DFT results

4H-silicon carbide, interstitial nickel (Ni_i), total magnetic moment 1 μB for q = +1 and 0 μB for q = 0
functional: HISS
mass-weighted atomic displacement between the relaxed +1 and 0 charge states: 1.26 amu^½ Å
ΔR_max between charge states +1 and 0: 0.12 Å

corundum (alumina), interstitial iridium (Ir_i), spin magnetic moments of 1 and 0 μB in charge states 0 and -1, respectively, metastable in charge state 0
functional: HSE06 hybrid DFT
remark: one charge is never the lowest (negative U)
mass-weighted atomic displacement between the relaxed 0 and -1 charge states: 5.25 amu^½ Å
ΔR_max between charge states 0 and -1: 0.35 Å

β-silicon nitride, interstitial oxygen (O_i), spin magnetic moments of 1 and 0 μB in charge states +1 and 0, respectively, metastable in charge state 0
functional: DD-r2SCAN
mass-weighted atomic displacement between the relaxed +1 and 0 charge states: 1.33 amu^½ Å
ΔR_max between charge states +1 and 0: 0.17 Å

HfZrO4 (HZO) in Pc, gallium atom occupying a hafnium lattice site (GaHf), total magnetic moment 0 μB for q = -1 and 1 μB for q = -2
functional: HSE06 hybrid DFT
remark: one charge is never the lowest (negative U)
mass-weighted atomic displacement between the relaxed -1 and -2 charge states: 3.36 amu^½ Å
ΔR_max between charge states -1 and -2: 0.46 Å

wurtzite GaN in P63mc, Ti on Ga's site, net spin 0 μB at charge +1 and 1 μB at charge 0
functional: HSE06 hybrid DFT
mass-weighted atomic displacement between the relaxed +1 and 0 charge states: 1.11 amu^½ Å
ΔR_max between charge states +1 and 0: 0.10 Å

an O vacancy near the interface of SiO2 on Si(110), 3.5 Å into the amorphous SiO2 from interface 1, at a site bonded to 2 Si
functional: HSE06 hybrid DFT
remark: one site in one model; one charge is only metastable; not converged with the cell's size; this method missed its lab check; includes rebonding
ΔQ between the relaxed geometries of charge states +2 and 0: 12.3 amu^½ Å

α-quartz SiO2 in P3221, Se on O's site, net spin 2 μB at charge +2 and 1 μB at charge +1, in a metastable form at charge +2
functional: r2SCAN meta-GGA
mass-weighted atomic displacement between the relaxed +2 and +1 charge states: 8.48 amu^½ Å
ΔR_max between charge states +2 and +1: 1.13 Å

C in Fd-3m, Ni on C's site, net spin 0 μB at charge +2 and 1 μB at charge +1
functional: DD-r2SCAN
mass-weighted atomic displacement between the relaxed +2 and +1 charge states: 1.02 amu^½ Å
ΔR_max between charge states +2 and +1: 0.11 Å